Simulation summary

Formula; Case; Functional; Remark; Initial-state contribution to the O 1s binding energy shift from the average over O atoms in the defect-free film [eV]; Initial-state contribution to the O 1s binding energy shift, referenced to the same atom with no defect present [eV]
low-density a-InGaZnO4 model with ρ = 4.75 g·cm⁻³; "O atom (bonded to 2 Ga and 1 Zn; 2.71 Å from the defect) at an O vacancy holding one H (charge -1; as H on metal; the missing O was bonded to 1 In, 1 Ga and 1 Zn; nearest metals Zn at 1.6 Å, Ga at 2.0 Å, In at 2.5 Å, Ga at 3.2 Å and Zn at 3.7 Å)"; r2SCAN meta-GGA; "not checked against measurements; a learned potential made the glass; metals trap two of the electrons, and in HSE06 such forms are almost never as stable as charge +1; without the cell's charged background, about 0.2 eV higher per unit of positive charge; with the core hole its sign may differ"; 0.07; -0.13